Computed values

amorphous InGaZnO$_4$ quenched at 3 K/ps, In atom (with a share of the trapped electrons; neighbours O at 2.17, 2.18, 2.32, 2.37 and 2.44 Å; nearest metal Zn at 2.65 Å; 1.87 Å from the defect) at an O vacancy (charge 0; the missing O was bonded to 2 In, 1 Ga and 1 Zn; nearest metals Zn at 1.5 Å, In at 1.9 Å, Ga at 2.1 Å, In at 3.0 Å and Ga at 3.6 Å)
functional: LAK ΔSCF on r2SCAN geometries
remark: not checked against measurements; a learned potential made the glass; includes a lasting rearrangement of the glass
core-electron binding energy shift ΔCEBE of In 3d from the In mean in the defect-free film: -0.81 eV